First-principles data

Q: What does r2SCAN+rVV10 give for a single Zr adatom on suspended graphene containing a divacancy with its 4 edge atoms alternately replaced by N and O (adsorption minimum, periodically repeated 70-atom sheet)?
A: The work function (on the atom's side) is 3.85 eV.

Q: What does HSE06 give for Ba at the Ga position in CuAu-ordered GaAlAs2 (chemically ordered alloy) (remark: not checked against measurements)?
A: The zero phonon line (electron capture at charge 0) is 1.18 eV, the relaxation energy (electron capture at charge 0) is 0.26 eV, the mean phonon energy (electron capture at charge 0) is 22 meV, the classical barrier to nonradiative capture (electron capture at charge 0) is 0.84 eV, the emission peak if radiative (electron capture at charge 0) is 0.93 eV and the emission width at 300 K (electron capture at charge 0) is 0.28 eV.